Calculated properties

calcium chloride (CaCl2) [Fm-3m], (111) facet, film 7.6 angstroms in thickness / DFT (PBEsol) / average nearest-neighbor distance 2.854 Å / slab thickness between the outermost nuclei 5.912 Å / minimum atomic pair distance r_min 2.825 Å
TaNb3 [Fm-3m], (110) facet, film 9.3 angstroms in thickness / DFT (PBEsol) / specific surface energy 2.4 J/m²
Ba2ZrRuO6 [C2/m] / DFT-LDA / near-Fermi-level density of states (DOS, window half-width ≈ 0.4 eV) 0.375 states/eV per atom / spin polarisation in the vicinity of the Fermi level -10.73 % / maximum site-projected spin moment 0.842 μB
ilmenite zinc metastannate, (0001) facet, film 14.3 angstroms in thickness / DFT-LDA / electron affinity 5.6 eV
HfTiTe3Se, two-dimensional crystal / SevenNet-0 (machine-learned potential) / mixing enthalpy ΔH_mix with respect to HfTiSe4 and HfTiTe4 in the same 2D structure 0.248 meV atom⁻¹
alpha-quartz germanium oxide [P3_221] / HSE06@PBE / theoretical lowest direct bandgap 5.117 eV; vs measured: band gap 6.6 eV (hexagonal, quartz type)
Al2NP [P3m1], -2% biaxial strain in the (0001) plane, indexed on the ordered cell / DFT (PBEsol) / unit-cell parameter a 3.390 Å / cell parameter along the c axis 5.820 Å
zirconium titanate (ZrTiO4) [P2_1], (001) facet, film 10.3 angstroms in thickness / revTPSS (remark: doubtful: it includes the strain energy of another functional's geometry) / specific surface energy 2.3 J/m²
GaAl4As4Sb [R3m] / DFT (PBE) / average volume per atom 25 Å3/atom
GeSiO4 [C222_1], (110) facet, film 5.1 angstroms in thickness / hybrid DFT (HSE06) / theoretical lowest direct bandgap 6.008 eV
MgZnSi2N4 [Pc], neutral Si-site vacancy (V_Si) (site 2 of 2), 32-atom host supercell / r²SCAN+D3(BJ) / total spin moment per cell 4 μB / maximum site-projected spin moment 0.579 μB
platinum digermanide (PtGe2) [Pnnm], (100) facet, film 11.5 angstroms in thickness / DFT (PBEsol) / work function φ 4.8 eV